Calculated properties

Q: What does HSE06 hybrid DFT give for H_i near the amorphous-SiO2/β-Ga2O3(-201) heterointerface (5.9 Å inside a-SiO2 from interface 2, coordinated by 1 O (q = +1) or 1 Si (q = -1)) (remark: one site in one model; shallow levels aren't counted; includes a wider rearrangement of the stack; its depth differs with its charge)?
A: The thermodynamically stable charge state with Fermi level at the valence band edge of β-Ga2O3 is 1 e and the lowest-formation-energy charge state, EF at CBM of β-Ga2O3 is -1 e.